Crystal	System	Functional	Remark	Result
reaction Ru(cymene)(chd)* + O* → Ru(cyclo[CH2CHCHCHCHCH])(cymene)* + OH* on Ru(0001)	chd: 1,3-cyclohexadiene, cymene: p-cymene	rev-vdW-DF2	-	C-H distance in the transition state (breaking bond) 1.62 Å; H-O distance in the transition state (forming bond) 1.07 Å; magnitude of the transition state's imaginary frequency (rigid slab) 351 cm-1; net Bader charge on the adsorbate in the transition state -0.44 e; zero-point correction to the forward barrier -0.07 eV
H transfer from adsorbed cyclo[CH2CH2CHCHCH] to the Mo(111) surface to form adsorbed cyclopentadiene	-	rev-vdW-DF2	-	C-H distance in the transition state (breaking bond) 1.55 Å; magnitude of the transition state's imaginary frequency (rigid slab) 905 cm-1; net Bader charge on the adsorbate in the transition state -1.04 e; zero-point correction to the forward barrier -0.11 eV
dissociation of adsorbed (CH3)2NNH2 into adsorbed CH3N(CH2)NH2 and H on Rh(111)	-	rev-vdW-DF2	-	C-H distance in the transition state (breaking bond) 1.45 Å; magnitude of the transition state's imaginary frequency (rigid slab) 891 cm-1; net Bader charge on the adsorbate in the transition state 0.18 e; zero-point correction to the forward barrier -0.16 eV
reaction Ni(tmeda)* → Ni(CH3N(CH3)CH2CHN(CH3)CH3)* + H* on Ni-terminated δ-Ni2Si(100) (axes b < a < c)	tmeda: tetramethylethylenediamine	rev-vdW-DF2	the barrier may be too low, as DFT didn't follow the whole path	C-H distance in the transition state (breaking bond) 1.58 Å; magnitude of the transition state's imaginary frequency (rigid slab) 159 cm-1; net Bader charge on the adsorbate in the transition state 0.27 e; zero-point correction to the forward barrier -0.20 eV
cyclo[CCHCHCHCHCH](ads) + O(ads) → cyclo[CCCHCHCHCH](ads) + OH(ads) on Ir(211)	-	rev-vdW-DF2	-	C-H distance in the transition state (breaking bond) 1.45 Å; H-O distance in the transition state (forming bond) 1.27 Å; magnitude of the transition state's imaginary frequency (rigid slab) 1621 cm-1; net Bader charge on the adsorbate in the transition state -0.91 e; zero-point correction to the forward barrier -0.18 eV
reaction Ru(acac)2* → Ru(CH3C(O)CC(CH3)O)(acac)* + H* on Al-terminated RuAl(100)	acac: acetylacetonate	rev-vdW-DF2	the barrier may be too low, as DFT didn't follow the whole path	C-H distance in the transition state (breaking bond) 1.42 Å; magnitude of the transition state's imaginary frequency (rigid slab) 904 cm-1; net Bader charge on the adsorbate in the transition state -3.72 e; zero-point correction to the forward barrier -0.17 eV